According to HSE06+D3, Al2SeSCl2 (Pm) has a calculated minimum direct band gap of 4.703 eV and a median photon energy of the optical transitions of 8.876 eV.

According to r2SCAN+rVV10, TaWMo2Se8 (P-6m2) has a volume per atom of 21 Å³/atom.